Simulation summary

PET-OMat-S (machine-learned potential) predicts that Al3In4P6Sb (No. 160) (in the In4Ga3P6Sb lattice) has a compression modulus of 61 GPa.
PET-OMat-S (machine-learned potential) predicts that Gd3Fe5O12 (Ia-3d) has a compression modulus of 144 GPa.
MACE-MPA-0 (machine-learned potential) predicts that Bi2CN2O2 (No. 194) has a compression modulus of 109 GPa.
DFT-PBEsol gives intermetallic FePtNi14 (No. 38) a compression modulus of 231 GPa.
PET-MAD-S 1.6 (machine-learned potential) gives intermetallic Hf5Zn2Al (No. 139) (in the Ti5Zn2Al lattice) a compression modulus of 197 GPa.
HISS gives intermetallic BaAg2 (No. 65) a compression modulus of 31 GPa.
DFT-r2SCAN gives HgMg3N2O (No. 123) a compression modulus of 126 GPa.
DFT-HSE06 predicts that intermetallic Ta4Ru2NiAl9 (No. 99) has a compression modulus of 166 GPa.
DFT-PBEsol gives Al6GaBN8 (No. 156) a compression modulus of 208 GPa.
PET-OMat-S (machine-learned potential) predicts that chromium cobalt sulfide (CrCo3S4) (No. 215) has a compression modulus of 54 GPa.
r²SCAN+D3(BJ) predicts that carbon ditelluride (CTe2) (No. 136) (P = 0.5 GPa) has a compression modulus of 9 GPa.
PET-OMat-S (machine-learned potential) predicts that intermetallic Nb2CrRh (No. 123) has a compression modulus of 206 GPa.